Calculated properties

transition-state theory on rev-vdW-DF2//r2SCAN+rVV10 predicts that ethanol adsorbed on AlN(0001) with 0.75 ML NH2 + 0.25 ML NH3 on the surface Al atoms (1.00 nm² supercell) (remark: not checked against measurements; the polar slab has an unscreened field) has a decadic logarithm of the molecular desorption rate constant in s⁻¹ at 150 °C of 12.5.
transition-state theory on ωB97M-V//r2SCAN+rVV10 predicts that Mo(CO)6 adsorbed on a full inhibitor layer of aniline (bound by aniline + OH* → C6H6N* + H2O; 4.5 per nm²) on amorphous Al2O3 with 7.2 OH per nm² (1.11 nm² cell) (remark: not checked against measurements; one patch of a glass that a learned potential made; the slab has a lower form; with estimated vibrations) has a decadic logarithm of the molecular desorption rate constant in s⁻¹ at 150 °C of 12.9.
transition-state theory on rev-vdW-DF2//r2SCAN+rVV10 predicts that Mo(CO)6 adsorbed on a full inhibitor layer of acetic acid (bound by AcOH + NH2* → C2H3O2* + NH3; 4.3 per nm²), less one molecule per cell, on NH2/NH-terminated amorphous Si3N4 (4.3 NH2/nm², 4.3 NH/nm²) (1.16 nm² supercell) (remark: not checked against measurements; one patch of a glass that a learned potential made; the slab has a lower form; with estimated vibrations) has a decadic logarithm of the molecular desorption rate constant in s⁻¹ at 150 °C of 12.3.
transition-state theory on ωB97M-V//r2SCAN+rVV10 gives tetrakis(tert-butoxo)hafnium adsorbed on a full inhibitor layer of butylphosphonic acid (bound by BuPO3H2 + OH* → PC4H10O3* + H2O; 3.4 per nm²), less one molecule per cell, on amorphous SiO2 film surface with an areal OH density of 4.1/nm² (1.45 nm² supercell) (remark: not checked against measurements; one patch of a glass that a learned potential made; the slab has a lower form; with estimated vibrations) a decadic logarithm of the molecular desorption rate constant in s⁻¹ at 150 °C of 8.0 and a decadic logarithm of the molecular desorption rate constant in s⁻¹ at 250 °C of 11.3.